{"formula": "wurtzite ZnO", "sg": "P63mc", "case": "Al on Zn's site next to Cu on Zn's site, charge 0, C1 symmetry, local vibrational mode: the 2nd highest of 7, mainly a stretch of O-Al", "xc": "r²SCAN", "remark": "its lab check passed, but had no case like this; the structure may be metastable in r2SCAN", "harmonic wavenumber [cm-1]": 684, "harmonic wavenumber (¹⁸O in place of ¹⁶O at an O 1.79 Å from the defect's Al) [cm-1]": 674}
{"formula": "a-GaZnO (Ga:Zn = 1:5)", "case": "O atom (bonded to 1 Ga and 3 Zn; to 1 Ga and 2 Zn without the defect; 2.70 Å from the defect) at interstitial H (charge -1; as H on metal; nearest metals Zn at 1.7 Å, Zn at 2.0 Å, Zn at 2.4 Å, Zn at 2.5 Å and Zn at 2.9 Å)", "xc": "LAK on r2SCAN geometries", "remark": "such values missed their lab check; a learned potential made the glass; usually not the lowest form at this charge", "quadrupole coupling C_Q of ¹⁷O [MHz]": 3.06}
{"formula": "the reaction Rh(EtCp)(cod)* → Rh(cyclo[C(CHCH3)CHCHCHCH])(cod)* + H* on Rh(211)", "case": "cod: 1,5-cyclooctadiene", "xc": "harmonic transition-state theory on rev-vdW-DF2", "remark": "this method missed its lab check on barriers; an adsorbate's ring lies on the surface, and has nearly left its metal", "log10 of the forward rate constant in s⁻¹ (200 °C)": 8.4, "log10 of the forward rate constant in s⁻¹ (300 °C)": 9.2, "log10 of the forward rate constant in s⁻¹ (400 °C)": 9.7}
{"formula": "the gas-phase dissociation SbMe2(NEt2) → SbMe(NEt2) + CH3", "xc": "CCSD(T)//ωB97X-D3(BJ)", "remark": "not checked against measurements", "bond dissociation energy at 0 K [eV]": 2.42}
{"formula": "clean GaSb(110) surface", "case": "etch step *Ga + *SbH2 + HCl(g) → *Ga-Cl + SbH3(g) (HCl turning SbH2 into SbH3; once the site has reacted with 2 HCl), periodic slab with a lateral area of 1.58 nm²", "xc": "r2SCAN+rVV10", "remark": "the saddle covers only a later part of the step; charges from the smooth valence density", "Bader charge of the reacting Sb atom at the transition state [e]": 0.50, "Bader charge of the reacting Cl atom at the transition state [e]": -0.44, "Bader charge of the reacting H atom at the transition state [e]": 0.19}
{"formula": "Zr adatom on free-standing monolayer 2H-MoSe₂", "xc": "dielectric-dependent range-separated hybrid r2SCAN", "remark": "the same atoms are lower as another defect; such values missed their lab check", "transition level above valence band (+1/0) [eV]": 1.40, "transition level below conduction band (+1/0) [eV]": 1.04, "transition level relative to the vacuum level (+1/0) [eV]": -4.59, "transition level above valence band (0/-1) [eV]": 2.22, "transition level below conduction band (0/-1) [eV]": 0.21, "transition level relative to the vacuum level (0/-1) [eV]": -3.76}
{"formula": "H-decorated O vacancy near the interface of amorphous La₂O₃ on amorphous HfO₂", "case": "0.5 Å deep in a-HfO₂, measured from interface 1", "xc": "HISS", "remark": "one site in one model; a metastable level in HSE06; the glass itself may hold the carrier; the same calculation in HSE06 missed its lab check", "transition level above valence band of amorphous La2O3 (+1/0) [eV]": 4.92, "transition level above valence band of amorphous La2O3 (0/-1) [eV]": 4.76}
{"formula": "aqueous [Zn(C₆H₆NO₆)(H₂O)₂]⁻ ion", "case": "octahedral, singlet, ligand bound by 1 amine N and 3 carboxyl O; ligand, in any protonation state: nitrilotriacetate", "xc": "B3LYP-D4/C-PCM with 12 explicit outer waters", "mean bond length from Zn to the ligand's carboxyl O [Å]": 2.110, "mean bond length from Zn to the ligand's amine N [Å]": 2.238, "mean bond length from Zn to water [Å]": 2.119, "number of hydrogen bonds donated to the outer waters": 4, "number of hydrogen bonds accepted from the outer waters": 9}
{"formula": "H-terminated Si(111) with 5.2 H per nm² replaced by Cl", "case": "one impact of a neutral 25 eV Ar atom, perpendicular incidence, path 1.16 Å from Cl lying 2.0 Å above the top and 1.16 Å from Si lying 0.1 Å below the top, slab temperature 0 K", "xc": "r2SCAN+rVV10 on r2SCAN geometries", "remark": "not checked against measurements; one trajectory, not a mean", "lasting energy change (of the relaxed slab and whatever left it, at rest, over the untouched slab and the free projectile) [eV]": 4.23}
{"formula": "OH-terminated α-cristobalite SiO₂(101) bearing 4.9 single Si–OH groups per square nanometer", "case": "Sb atom (in C4H12N2Sb; bonded to 2 N, and to O of the surface) of the adsorbed product of the step O-H* + Sb(NMe2)3 → O-Sb(NMe2)2* + HNMe2, θ = 0.61 nm⁻²", "xc": "PBEsol ΔSCF on r2SCAN+rVV10 geometries", "remark": "not checked against measurements; the product may have lower forms; less sure, as electrons probably drifted into a level that the hole pulls down", "core-level Sb 3d5/2 binding-energy shift (relative to Sb bonded to 3 N in gaseous Sb(NMe2)3) [eV]": 0.93}
{"formula": "Br-covered GaAs(110) at a coverage of 8.9 Br atoms/nm², starting from the clean surface", "case": "lateral cell area of 1.35 nm²", "xc": "HSE06//r2SCAN+rVV10", "remark": "a rebuilt layer, which a real surface needn't reach; r2SCAN+rVV10 missed its lab check on level shifts", "highest occupied level of the slab's upper half (relative to vacuum) [eV]": -6.66, "lowest unoccupied level of the slab's upper half (relative to vacuum) [eV]": -4.30}
{"formula": "shorted thin-film capacitor of wurtzite-structured Zn₀.₆₇Mg₀.₃₃O(0001) with Al-terminated RhAl(001) as top and bottom electrodes", "case": "8 cation planes thick, ordered alloy with zigzag chains of the rarer cation, CsCl-type RhAl strained to fit the film, single domain, at the interface that the polarization points toward", "xc": "r2SCAN+rVV10", "remark": "not checked against measurements; the electrode is strained by up to 5.8%; an interface reacted; the film reconstructed here", "distance from the film's outermost cations to the electrode's first plane [Å]": 2.63, "buckling of the electrode's first plane [Å]": 0.30, "Bader charge of the nearer half of the electrode [e/nm²]": 4.19, "mean Bader charge of the film's outermost O [e]": -1.51, "greatest height of the film's O beyond its outermost cations [Å]": 1.43}
{"formula": "Ga-on-Hf substitutional defect near the amorphous HfO₂/amorphous InGa₃Zn₂O₈ heterointerface", "case": "6-coordinated site (all O) in amorphous HfO₂, 1.9 Å away from interface 1", "xc": "TASK", "remark": "one site in one model; involves a charge at which the stack's own anions bond to each other; not converged with the cell's size; the same calculation in HSE06 missed its lab check", "transition level above valence band of amorphous InGa3Zn2O8 (+1/-1) [eV]": 0.80}
{"formula": "amorphous indium gallium zinc oxide with an atomic ratio of In:Ga:Zn = 2:2:1", "case": "O atom (bonded to 3 In; 3.22 Å from the defect) at interstitial H (charge +1; as a hydroxyl; nearest metals In at 2.7 Å, Zn at 2.9 Å, In at 3.0 Å, Zn at 3.0 Å and In at 3.0 Å)", "xc": "LAK on r2SCAN geometries", "remark": "such values missed their lab check; a learned potential made the glass; includes a lasting rearrangement of the glass", "quadrupole coupling C_Q of ¹⁷O [MHz]": 4.65}
{"formula": "amorphous indium gallium zinc oxide with an atomic ratio of In:Ga:Zn = 1:2:1", "case": "Ga atom (with a share of the trapped electrons; neighbours O at 1.84, 1.89 and 1.91 Å; nearest metal In at 2.85 Å; 1.7 Å from the defect) at an O vacancy (charge 0; the missing O was bonded to 1 In, 1 Ga and 1 Zn; nearest metals Ga at 1.7 Å, In at 1.8 Å, Zn at 1.9 Å, Ga at 3.7 Å and In at 4.0 Å)", "xc": "r2SCAN ΔSCF", "remark": "not checked against measurements; a learned potential made the glass", "core-level Ga 2p binding-energy shift (relative to its element's mean in the defect-free film) [eV]": -0.12}
{"formula": "wurtzite GaN", "case": "Fe_Ga–Si_Ga center, charge 0, C1 symmetry, local vibrational mode: the 3rd highest of 8, mainly a stretch of N-Si", "xc": "RPBE at r2SCAN's lattice", "remark": "may lie within the host's longitudinal optical band", "harmonic wavenumber [cm-1]": 760}
{"formula": "a-GaZnO (Ga:Zn = 5:1)", "case": "Ga atom (bonded to 4 O; 3.37 Å from the defect) at an O vacancy (charge +2; the missing O was bonded to 3 Ga; nearest metals Ga at 1.9 Å, Ga at 2.6 Å, Ga at 2.8 Å, Ga at 3.0 Å and Ga at 3.0 Å)", "xc": "r²SCAN", "remark": "not checked against measurements; a learned potential made the glass; includes a lasting rearrangement of the glass; without the cell's charged background, about 0.2 eV higher per unit of positive charge; with the core hole its sign may differ", "initial-state Ga 1s binding-energy shift (relative to its element's mean in the defect-free film) [eV]": -0.03, "initial-state Ga 1s binding-energy shift (relative to the same atom without the defect) [eV]": 0.04}
{"formula": "CO on the bare TiC(100) surface", "case": "intact molecule, surface coverage 0.82 nm^-2", "xc": "r2SCAN+rVV10", "remark": "this method missed its lab check", "adsorption energy (negative if bound) [eV]": -1.66}
{"formula": "amorphous indium gallium zinc oxide with an atomic ratio of In:Ga:Zn = 1:4:1", "case": "Zn atom (bonded to 4 O; 3.13 Å from the defect) at an O vacancy holding one H (charge +1; as H on metal; the missing O was bonded to 1 In, 1 Ga and 1 Zn; nearest metals Ga at 2.1 Å, Zn at 2.1 Å, In at 2.7 Å, Ga at 2.7 Å and Zn at 3.1 Å)", "xc": "HSE06 on r2SCAN geometries", "remark": "such values missed their lab check; a learned potential made the glass", "quadrupole coupling C_Q of ⁶⁷Zn [MHz]": -18.9}
{"formula": "F-covered monoclinic HfO₂(-111), 18.3 F atoms/nm²", "case": "etch step HCl(g) → Cl (on 1 Hf) + H (on 1 O), with the surface's Hf-F and Hf-F formed, and O-Hf and Hf-F parted (HCl splitting its H-Cl bond, starting over Hf and O), lateral cell area of 1.31 nm²", "xc": "r2SCAN+rVV10", "remark": "the saddle covers only a later part of the step; the surface is metastable, as it has a lower form", "zero-point correction to the activation barrier (from the adsorbed state) [eV]": -0.05, "zero-point correction to the transition-state energy (relative to the separated reactants) [eV]": 0.01}
{"formula": "the reaction cyclo[CCCH2CH2CH(O)CCHCH]* → CHCHCCH(O)CH2CH2CC* on Ir(100)", "xc": "r2SCAN+rVV10//rev-vdW-DF2", "remark": "not checked against measurements", "reaction energy (each species adsorbed separately) [eV]": -1.03}
{"formula": "freestanding ZrO₂ membrane with (001) faces and 6 cation layers, derived from the polar oIII polymorph (Pca2_1)", "case": "polar axis: c, cell: 1x2 (53 Å²), adsorbates per cell: 2 each of OH⁻ (positive face) and H⁺ (negative face), dopants per cell: 2 Sc on Zr sites (middle layers), O vacancies per cell: 1", "xc": "PBEsol on r2SCAN+rVV10 geometries", "remark": "not checked against measurements; the doped film is only metastable; includes a lasting rearrangement of the host; includes a rearrangement of a face; sensitive to the arrangement of H; its sign can depend on which middle layer the dopants took", "change on doping in the vacuum-level step (polarization's positive face minus polarization's negative face) [eV]": -1.29}
{"formula": "Si-O bond-breaking step in wet etching of Hf silicate by aqueous HF (cluster model SiF₃-OHf(OH)₃)", "case": "3 additional explicit water molecules, 1 M etchant, associative mechanism", "xc": "PBE0-D3(BJ)/SMD//B3LYP-D4", "remark": "this method missed its lab check; the metal has fewer neighbors than in many solids, so may react far more easily than its film; the metal may hold too few waters; forms with a further bridge, which can be much lower, were left out", "Gibbs energy barrier at 25 °C (largest rise from the reactants or any minimum reached first) [kJ/mol]": 39.0, "log10 of the Eyring rate per bond in s⁻¹ (25 °C, 1 mol/L of etchant)": 6.0}
{"formula": "Ge(100)-(2×1), with one SH and one H on each dimer, and every SH on the same side of the row", "case": "Mo atom (in ClMoO2; bonded to 2 O and Cl, and to S of the surface) of the adsorbed product of the step S-H* + MoO2Cl2 → S-MoO2Cl* + HCl, coverage 0.78 per nm²", "xc": "r2SCAN on r2SCAN+rVV10 geometries", "remark": "the product may have lower forms; less sure, as electrons probably drifted into a level that the hole pulls down", "Bader charge of Mo (with the core hole, counting its charge) [e]": 1.89, "adsorbate's gain of Bader electrons with the core hole (which overstates the charge transfer)": 0.87}